First-principles data

With r²SCAN+rVV10, we obtain for an S atom (in CH3O3S; bonded to 3 O and C) of the adsorbed product of the step OH* + MeSO3H → O3SMe* + H2O on hydroxylated MgO(111), with 13.1 bridging OH per nm² (coverage 1.09 per nm²) (remark: the product may have lower forms) a shortest bond length S-O of 1.45 Å, a longest bond length S-O of 1.51 Å, a bond length S-C of 1.77 Å and a height above the adsorbate-free surface's top heavy atom of 1.8 Å.
Calculations on Ge–Ge bond oxidation in GeF3-GeH3 (a germanium cluster model) by H2O2 in aqueous solution (3 further explicit waters, etchant at 1 mol/L, multistep oxidation) with r²SCAN-D4/SMD//B3LYP-D4 (remark: this method missed its lab check; the vibrations don't confirm a saddle) yield a Gibbs energy of the second transition state relative to the separated reactants (Ge-O forms and 2 H transfers, 25 °C) of 57.4 kJ/mol.
With r2SCAN meta-GGA, we obtain for a H interstitial next to a N interstitial in monoclinic hafnia (in its lowest form at each charge) (remark: not checked against measurements) a relaxation volume (charge +2, Fermi level at the valence band top) of 4.9 Å³, a relaxation volume (charge +2, Fermi level at the conduction band bottom) of 6.6 Å³, a slope of the formation energy with tensile biaxial strain in the (001) plane (charge +2, Fermi level at the valence band top) of -120 meV/% and a slope of the formation energy with tensile strain under uniaxial stress along [100] (charge +2, Fermi level at the valence band top) of -1 meV/%.
Calculations on a C atom (in a molecule with no bond to the surface; bonded to 2 H, C and Ru; one of 2 alike) of intact adsorbed (2,4-dimethylpentadienyl)(ethylcyclopentadienyl)ruthenium on α-cristobalite SiO2(101) with 4.9 single silanols per nm² (coverage 0.61 per nm²) with HSE06 ΔSCF on r²SCAN+rVV10 geometries (remark: not checked against measurements) yield a core-level C 1s binding-energy shift (relative to C bonded to 2 H, C and Ru in gaseous Ru(EtCp)(dmpd)) of 0.12 eV.
Calculations on a single helium atom on a pristine suspended single-layer 1H-MoS2 membrane with transition-state theory on rev-vdW-DF2 on r²SCAN+rVV10 geometries (remark: not checked against measurements; rough, by a factor of ten or more; no tunnelling) yield a log10 of the rate of crossing the barrier through the sheet in s⁻¹ (per opening, from the gas at 1 bar, 25 °C) of -84.7 and a log10 of the rate of crossing the barrier through the sheet in s⁻¹ (per opening, from the gas at 1 bar, 400 °C) of -33.8.
With r²SCAN+rVV10 on r²SCAN geometries, we obtain for an extra Cu atom in amorphous SiO2 of ordinary density, built by bond switching (Fermi level at mid-gap) (remark: not checked against measurements; the glass is a bond-switching model) a most stable charge state of 1 e.
Calculations on diffusion of Cu-site Al via Cu vacancies in copper (Cu) (Fm-3m, #225) (path: the lowest for long-range travel) with DFT (PBEsol) (remark: a rival form or path lies close; this method missed its lab check) yield a migration volume (positive if pressure raises the barrier) of 1.6 Å³, a slope of the migration barrier with tensile biaxial strain in the (111) plane (minimum over orientations) of -24 meV/%, a slope of the migration barrier with tensile biaxial strain in the (111) plane (maximum over orientations) of -17 meV/%, a slope of the migration barrier with tensile strain under uniaxial stress along [100] (minimum over orientations) of -63 meV/% and a slope of the migration barrier with tensile strain under uniaxial stress along [100] (maximum over orientations) of 29 meV/%.
Calculations on the reaction PH3(g) + Cl* → PH2* + HCl(g) (exchange with a surface group; the two bonds swap partners) at a surface Si atom on Cl-terminated Si(110) (1.25 nm² cell) with transition-state theory on r²SCAN+rVV10 (remark: not checked against measurements; includes the strain of a crowded layer) yield a log10 of the rate of crossing the barrier in s⁻¹ (from the gas at 1 Torr, per free site, 400 °C) of -22.3, a log10 of the rate of crossing the barrier in s⁻¹ (from the gas at 1 Torr, per free site, 600 °C) of -16.8, a log10 of the rate of crossing the barrier in s⁻¹ (from the gas at 1 Torr, per free site, 800 °C) of -13.3 and a log10 of the rate of crossing the barrier in s⁻¹ (from the gas at 1 Torr, per free site, 1000 °C) of -10.9.
Calculations on a C atom (bonded to 2 H, N and C; C-N 1.46 Å, C-C 1.51 Å; one of 2 alike) of intact adsorbed NEt3 on Ru(0001)-p(2×2)-O (θ = 1/4, hcp sites) (coverage 0.99 per nm²) with RPBE ΔSCF on r²SCAN+rVV10 geometries (remark: its lab check passed, but had no case like this) yield a core-level C 1s binding energy (from the Fermi level, calibrated to one measured line) of 285.41 eV.
Calculations on the gas-phase dissociative ionization e⁻ + ZnEt(vinyl) → Zn(vinyl) + C2H5⁺ + 2 e⁻ with r²SCAN-D4//ωB97X-D3(BJ) (remark: not checked against measurements) yield a thermochemical threshold energy at 0 K of 10.95 eV.
With r2SCAN meta-GGA, we obtain for an O atom (bonded to 3 In and 1 Ga; 3.41 Å from the defect) at an O vacancy (charge 0; the missing O was bonded to 4 In; nearest metals In at 2.0 Å, In at 2.0 Å, In at 2.5 Å, In at 3.0 Å and Zn at 3.4 Å) in amorphous multicomponent oxide with In, Ga and Zn cations in a mole ratio of 10:1:1 (remark: such values missed their lab check; a learned potential made the glass; it may ionize in a larger cell) a quadrupole coupling C_Q of ¹⁷O of 1.90 MHz and a field-gradient asymmetry η of 0.87.
Calculations on the gas-phase dissociative ionization e⁻ + GeH(NMe2)2 → Ge(NMe2)2⁺ + H + 2 e⁻ with PBE0-D3(BJ)//ωB97X-D3(BJ) (remark: not checked against measurements) yield a thermochemical threshold energy at 0 K of 8.55 eV.
With RPBE//rev-vdW-DF2, we obtain for CHCHCHC adsorbed on Si/Ti-terminated C54-TiSi2(131) (axes a < b < c) (remark: the same calculation in rev-vdW-DF2 missed its lab check) a formation energy (against CH4(g) and H2(g)) of 4.95 eV.
With DFT (PBEsol), we obtain for a Ti interstitial in monoclinic zirconium dioxide (in the lowest form on its migration path) (remark: not checked against measurements) a lowest principal value of the elastic dipole (positive if it expands the crystal) (charge +2, Fermi level at the valence band top) of -4.0 eV, a middle principal value of the elastic dipole (positive if it expands the crystal) (charge +2, Fermi level at the valence band top) of 8.2 eV and a highest principal value of the elastic dipole (positive if it expands the crystal) (charge +2, Fermi level at the valence band top) of 19.0 eV.
Calculations on an O atom (bonded to 2 In and 1 Ga; 3.98 Å from the defect) at interstitial H (charge +1; as a hydroxyl; nearest metals Ga at 2.5 Å, Ga at 2.6 Å, In at 2.7 Å, In at 3.0 Å and In at 3.0 Å) in amorphous In-Ga-O with In:Ga = 1:1 with r2SCAN meta-GGA (remark: such values missed their lab check; a learned potential made the glass) yield a quadrupole coupling C_Q of ¹⁷O of 4.71 MHz and a field-gradient asymmetry η of 0.41.
Calculations on the H adatom on Co/Si-terminated CoSi(100) at an initial Cl coverage of 8.5 nm⁻² (1.17 nm² cell) with r²SCAN+rVV10//rev-vdW-DF2 (remark: the same calculation in rev-vdW-DF2 missed its lab check on clean surfaces; the surface itself rearranges; the slab's lower magnetic state isn't used) yield a formation energy (against H2(g)) of -0.22 eV and a change in adsorption energy from the clean surface (positive if weaker) of 0.06 eV.